Simulation summary

r²SCAN run on zinc(II) oxide, Li-Si pair (Li_Zn–Si_Zn), charge +1, Cs symmetry, local vibrational mode: the 7th highest of 8 found about its light atoms, in a phonon gap (remark: its lab check passed, but had no case like this; further local modes may be missing) finished: harmonic wavenumber = 334 cm⁻¹, ¹⁸O-labelled mode wavenumber in the harmonic approximation (label replacing one ¹⁶O at 1.66 Å from the Si of the defect) = 333 cm⁻¹
r2SCAN+rVV10 run on a shorted capacitor of wurtzite Ga0.67Sc0.33N (0001) between Al-ended RhAl(001) electrodes, 8 cation planes thick, ordered alloy with zigzag chains of the rarer cation, CsCl-type RhAl strained to fit the film, abrupt single-domain model, planes counted from the interface that the polarization points away from (remark: not checked against measurements) finished: DOS at the Fermi level in cation layer 7 = 0.0076 per eV per cation, DOS at the Fermi level in cation layer 8 = 0.061 per eV per cation
HSE06 on r2SCAN geometries run on amorphous In-Ga oxide (In:Ga = 1:2), In atom (bonded to 6 O; to 5 O without the defect; 2.84 Å from the defect) at interstitial H (charge -1; as a hydroxyl; nearest metals Ga at 2.3 Å, In at 2.5 Å, In at 2.5 Å, In at 2.8 Å and Ga at 3.1 Å) (remark: such values missed their lab check, which had only other elements; a learned potential made the glass; metals trap two of the electrons, and in HSE06 such forms are almost never as stable as charge +1; includes a lasting rearrangement of the glass) finished: ¹¹⁵In nuclear quadrupole coupling constant (C_Q) = 73 MHz
r²SCAN run on gallium(III) phosphide, Mg-H pair (Mg_Ga–H_i), charge 0, Cs symmetry, local vibrational mode: the 2nd highest of 6, a bend or wag of H across its bond to P (remark: the cell may be too small; less sure, as it changed much with one k-point) finished: harmonic wavenumber = 609 cm⁻¹, ω_harm (defect H → D) = 474 cm⁻¹, harmonic wavenumber ν̃ of the ²⁶Mg-labelled defect (²⁶Mg replacing ²⁴Mg) = 608 cm⁻¹
r2SCAN+rVV10//rev-vdW-DF2 run on decomposition step of surface-bound cyclic CH2CH2CH2CH2CH to cyclic CH2CH2CH2CHCH plus adsorbed H on Ir(100) (remark: the same calculation in rev-vdW-DF2 missed its lab check) finished: transition-state energy relative to the adsorbed reactant = 0.18 eV
r2SCAN molecular dynamics run on Cl-passivated Si(111) (one Cl per top-layer Si) after substitution of F for Cl at 5.2 nm⁻², recoil ejection of SiF from the surface, single 7.684 eV recoil event, entire SiF fragment knocked perpendicularly away from the surface, initially held by 3 Si–Si bonds with its Si atom 2.06 Å lower than the highest atom, lateral cell area 1.15 nm², 0 K finished: rise in potential energy 9.41 fs into the simulation = 0.90 eV, rise in potential energy 19.96 fs into the simulation = 2.80 eV, rise in potential energy 33.5 fs into the simulation = 4.57 eV, rise in potential energy 49.78 fs into the simulation = 5.18 eV, rise in potential energy 67.86 fs into the simulation = 5.52 eV, rise in potential energy 90.69 fs into the simulation = 6.36 eV
r2SCAN on HSE06 geometries run on beta-gallium(III) oxide, Ca-Zr pair (Ca_Ga–Zr_Ga), charge +1, spin 1/2, on the Ga site with 6 O at a mean 2.00 Å and the Ga site with 6 O at a mean 2.00 Å, about C1 symmetry, nucleus: Zr with 6 O at 1.96 to 2.18 Å, part of the defect, 5.15 Å from the atom with the most spin finished: quadrupolar coupling constant of ⁹¹Zr = 12.0 MHz, site spin magnetisation (Voronoi-cell integration) = 0.000 electrons
HSE06 run on zincblende cadmium sulphide, Bi substitutional on S (Bi_S) (remark: not checked against measurements) finished: FWHM at 300 K of the luminescence from hole capture by a centre of charge -1 = 0.35 eV
PBEsol on HSE06 geometries run on zinc-blende InP [F-43m], O on P's site next to S on P's site, charge +1, spin 1/2, about Cs symmetry, nucleus: In with 4 P at 2.55 to 2.58 Å, 4.39 Å from the atom with the most spin, mean of 2 alike (remark: this charge is never the stable one; the isotropic part lacks core polarization) finished: indium-115 isotropic HFC constant = 99.6 MHz, b(¹¹⁵In) (A∥ = a + 2b) = 3.94 MHz
rev-vdW-DF2 run on TaF5(ads) → TaF4(ads) + F(ads) on TaSi2(10-12) (Si termination, I precoverage 6.5 nm⁻²), supercell area of 1.53 nm² (remark: this method missed its lab check on clean surfaces' barriers; the surface itself rearranges; an adsorbed state may be short-lived; the search may have missed a lower arrangement of the layer) finished: transition-state energy relative to the adsorbed reactant = 1.51 eV
r²SCAN run on palladium [Fm-3m], Ar at a vacancy trap site, Ar with 12 Pd in its coordination shell, energy to create the vacancy included, uptake from Ar gas (remark: not checked against measurements; run without spin, though r2SCAN would give the crystal moments) finished: solution energy without ZPE correction = 4.60 eV, ZPE-corrected solution energy = 4.64 eV
r2SCAN molecular dynamics run on gallium(III) nitride [P6_3mc], nitrogen recoil atom, hexagonal wurtzite lattice, struck atom bound to 4 gallium atoms, cell of 192 atoms at 0 K, a single 42.8 eV recoil in the [-0.79 -0.21 1 -0.34] direction, 40° from heading straight for a bonded atom, initial line of flight missing the gallium atom 1.5 Å ahead by 1.2 Å finished: E_pot(t = 25.83 fs) − E_pot(perfect crystal) = 19.59 eV, E_pot(t = 39.42 fs) − E_pot(perfect crystal) = 22.09 eV, E_pot(t = 58.09 fs) − E_pot(perfect crystal) = 27.42 eV, E_pot(t = 87.38 fs) − E_pot(perfect crystal) = 30.35 eV, E_pot(t = 129.49 fs) − E_pot(perfect crystal) = 28.83 eV, E_pot(t = 195.67 fs) − E_pot(perfect crystal) = 22.40 eV
BEEF-vdW on rescaled rev-vdW-DF2 geometries run on substitutional Hf on one Al site 2.9 Å below the Al-terminated NiAl(100) surface (remark: the same calculation in rev-vdW-DF2 missed its lab check on pure metals) finished: E_seg (vs. equivalent site 5.7 Å deep, negative when this site is preferred) = -0.23 eV
r2SCAN+rVV10 run on borosilicate glass with four B to 15 Si (modelled as Si30B8O72), one N2 molecule, at one cell's bottleneck, in a ring of 7 Si, 3 B and 10 O atoms, centred 2.42 Å from the nearest atom of the undisturbed glass, closest contact N to B 2.66 Å (remark: the glass is a bond-switching model) finished: distance covered in the barrier-crossing hop = 7.4 Å, max net atomic shift over the hop (glass atoms only) = 0.2 Å, single-hop migration barrier from the shallower site (coarser settings) = 0.58 eV, ETS − E(deeper site) for that single hop at coarser settings = 0.65 eV
r2SCAN with half a core hole run on a-InGaZnO4 (cooling rate 3 K/ps), mean spectrum of 64 random O atoms, no defects present, broadening width 1 eV, energy scale anchored to the peak measured in ZnO (remark: such values missed their lab check; a learned potential made the glass) finished: O K-edge absorption onset at a cross section of 0.25 Mb = 532.00 eV, centre of gravity of the oxygen K-edge X-ray absorption spectrum over 528–548 eV = 538.85 eV, O K-edge XAS peak position (1st of 2 peaks) = 535.3 eV, energy position of oxygen K-edge XANES peak 2 of 2 = 537.6 eV
r2SCAN-D4//ωB97X-D3(BJ) run on metathesis reaction GeH4 + BCl3 → GeH3Cl + BHCl2 in the gas phase (remark: not checked against measurements) finished: enthalpy of activation at 298 K (singlet pathway, from separated reactants) = 101.1 kJ/mol
rev-vdW-DF2 run on bare Cu(110) surface, ordered monolayer of the thiol C18H38S (R-SH → RS* + ½ H2, R = octadecyl), grafting density 4.46 molecules/nm², 2 per simulation cell (remark: this kind of calculation missed its lab check; without the metal adatoms that real thiolates bind) finished: monolayer thickness (top atom of the uncoated surface to top atom of the molecules, excluding H) = 18.9 Å
r²SCAN run on RuAl (CsCl prototype), Σ5 (310)[001] symmetric tilt GB, Al on Ru site, in place of an ruthenium atom 1.7 Å from the boundary plane, one antisite atom per 0.84 nm² (remark: not checked against measurements) finished: segregation energy from substitutional solution in the RuAl bulk (negative when the solute is bound) = 0.19 eV
r2SCAN-D4/SMD//B3LYP-D4 with no outer waters run on the aqueous equilibrium [Ga(NH2OH)2(H2O)4]³⁺ + NH2OH ⇌ [Ga(NH2OH)3(H2O)3]³⁺ + H2O, ligand, in any protonation state: hydroxylamine (remark: the same calculation in ωB97M-V/SMD missed its lab check; the method's mean absolute error on like measurements is 10.1 log units) finished: log K for binding at 25 °C = 5.7
r²SCAN run on cadmium telluride [F-43m], under uniaxial compression along [111], all other stress components relaxed (remark: past the first instability in r2SCAN) finished: shortest Cd–Te bond length at peak stress among bonds present in the unstrained crystal = 2.86 Å, largest separation of initially neighbouring cadmium and tellurium atoms at the highest stress reached = 2.92 Å
r²SCAN run on an extra Ir atom in amorphous Hf2Si2O5N2, charge +1, mean over cells (remark: a learned potential made the glass) finished: Ir Bader charge, initial configuration of migration = 0.43 e, M_tot at the migration IS = 0.0 μ_B, dNN(Ir) in the initial state of migration = 2.05 Å, deformation energy of the glass, initial site of the hop = 2.12 eV
HSE06 on r2SCAN geometries run on amorphous indium-gallium oxide (2:1 In:Ga), O atom (bonded to 3 In and 1 Ga; 2.93 Å from the defect) at interstitial H (charge +1; as a hydroxyl; nearest metals In at 2.5 Å, In at 2.5 Å, In at 2.8 Å, In at 3.0 Å and In at 3.1 Å) (remark: such values missed their lab check; a learned potential made the glass) finished: C_Q (e²qQ/h) of ¹⁷O = 2.08 MHz
r2SCAN on HSE06 geometries run on tetragonal STO [I4/mcm], Tc substitutional on Ti (Tc_Ti), charge -1, spin 1, about C2h symmetry, nucleus: Ti with 6 O at 1.92 to 1.99 Å, 3.9 Å from the atom with the most spin, mean of 2 alike (remark: not checked against measurements; some of the distortion may be the host's own; the sign means little, as η is near 1) finished: ⁴⁷Ti quadrupolar coupling constant = 1.92 MHz
PBE0-D3(BJ)//ωB97X-D3(BJ) run on the gas-phase dissociative ionization e⁻ + GaMe2(NMe2) → GaMe2 + NMe2⁺ (rearranged) + 2 e⁻ (remark: not checked against measurements) finished: thermodynamic energy threshold E_thr at 0 K = 9.15 eV
r²SCAN run on rutile SnO2 [P42/mnm], Si on Sn's site, charge 0, D2h symmetry, local vibrational mode: the 2nd highest of 3, mostly of atoms other than the defect's Si, in a phonon gap (remark: may lie within the host's longitudinal optical band) finished: fraction of the mode's kinetic energy on an O atom 1.85 Å from the defect's Si (largest fraction among 4 such atoms) = 0.20, mode kinetic energy fraction on O at 1.85 Å from the defect Si atom (2nd highest value among 4 such neighbors) = 0.20, KE(O)/KE(mode) for O at 1.85 Å from defect Si (3rd highest ratio of 4 such atoms) = 0.18, mode kinetic energy fraction on the 4th largest contributor of the 4 O neighbours 1.85 Å from the defect's Si = 0.18, mode KE fraction on one nearby O = 0.08
HSE06//r2SCAN+rVV10 run on 4H-SiC(11-20), clean before adsorbing 22.4 F nm⁻², removal of one surface atom as SiF3(g), 1.07 nm² supercell (remark: not checked against measurements; a rebuilt layer, which a real surface needn't reach; an upper bound) finished: removal energy at the easiest site found, with any ligands taken from the surface = 3.01 eV
HSE06 on r2SCAN geometries run on amorphous gallium-zinc oxide (1:2 Ga:Zn), O atom (bonded to 1 Ga and 3 Zn; 3.46 Å from the defect) (the lower in coupling of 2 such) at an O vacancy holding two H (charge +2; as one H on metal and a hydroxyl; the missing O was bonded to 2 Ga and 1 Zn; nearest metals Ga at 1.9 Å, Ga at 1.9 Å, Ga at 2.9 Å, Zn at 3.0 Å and Zn at 3.3 Å) (remark: such values missed their lab check; a learned potential made the glass) finished: C_Q (e²qQ/h) of ¹⁷O = -3.39 MHz
r2SCAN+rVV10 run on wurtzite AlN(0001) film sandwiched between Ti-terminated TiN(111) electrodes under short-circuit conditions, 8 cation planes thick, rock-salt TiN strained to fit the film, abrupt single-domain model, with 2/3 N added for each outermost cation at its top interface, polarized toward the top interface, planes counted from the interface that the polarization points away from (remark: not checked against measurements) finished: out-of-plane polar off-centering of cations relative to anions in cation plane 7 = 0.60 Å, out-of-plane polar off-centering of cations relative to anions in cation plane 8 = 0.61 Å
harmonic transition-state theory on optB88-vdW//rev-vdW-DF2 run on the reaction Al(CH3CH(CH2)CH3)3* → Al(CH3CH(CH2)CH3)2* + CH3CH(CH2)CH3* on Al/Sc-terminated Al3Sc(111) precovered with 2.5 CH3CH(CH2)CH3 per nm², 2.03 nm² cell (remark: the same calculation in rev-vdW-DF2 missed its lab check on clean surfaces' barriers; any barrier to entering the layer is left out; may be too fast, as any rise to the separated fragments isn't counted) finished: log10 of the reactive sticking coefficient at 300 °C, neglecting site blocking by the layer = -0.1
PBEsol on r2SCAN geometries run on RhAl [Pm-3m], Li migration by the vacancy mechanism, on Al's site, paired with a vacancy of Al, rich limits set by the pure elements or spontaneous vacancies, ignoring other compounds (remark: the same calculation in r2SCAN missed its lab check; may not be converged with the cell's size; diffusion in real samples may be far faster) finished: activation energy of diffusion with equilibrium vacancies, Rh-rich = 2.46 eV, activation energy of diffusion with equilibrium vacancies, Al-rich = 4.40 eV
HSE06 run on O vacancy with Mg in place of Hf beside it near the interface of amorphous HfO2 on amorphous In2O3, at a depth of 0.6 Å in amorphous In2O3 from interface 1 (remark: one site in one model; one charge is only metastable; the glass itself may hold the carrier; a nearby site is lower; a lower state of another sort isn't counted; this method missed its lab check) finished: 0/-2 trap level above the valence band edge of amorphous In2O3 = 2.76 eV
HSE06 run on gallium and scandium co-doped monoclinic Hf0.5Zr0.5O2 (P21/c) on 3.12% and 3.12% of cation sites respectively, with 1.56% of O sites vacant for charge compensation, unstressed, disorder represented by a single Hf15Zr15GaScO63 quasirandom cell (remark: not checked against measurements) finished: min(apc, bpc, cpc) = 5.140 Å, pseudocubic lattice parameter bpc, with apc ≤ bpc ≤ cpc = 5.175 Å, length of the longest pseudocubic cell edge = 5.297 Å